Computed values

formula & case & functional & r(Cd–N_amine) [Å] & d_min(Cd–OH2) [Å] & greatest cadmium–oxygen bond length to an aqua ligand [Å] \\
\hline
[Cd(C2H8N2)(H2O)4]²⁺(aq) & octahedral, singlet, ligand bound by 2 amine N; ligand, in any protonation state: ethylenediamine & B3LYP-D4/C-PCM with no outer waters & 2.332 & 2.366 & 2.409 \\